Simulation summary

| crystal | symmetry | method | result | expt. |
|---|---|---|---|---|
| 1L-bismuth triiodide/1L-BiClTe | - | r2SCAN+rVV10 with HSE06 band edges | ΔE_c (top layer relative to the bottom layer) -0.216 eV | - |
| stannite Cu2ZnSiTe4 | I-42m | GW (G0W0@r2SCAN) | theoretical direct band gap 1.22 eV; bandgap calculated with spin–orbit coupling (SOC) 0.98 eV; theoretical smallest same-k valence-to-conduction gap with SOC 1.05 eV | band gap = 1.47 eV (tetragonal), band gap = 1.47 eV (stannite, 300 K, direct) |